{"compound": "gallium ejected from its site in the silicon lattice at a strain of +1.5%", "method": "PBEsol with the dimer method", "barrier against return [eV]": 1.07}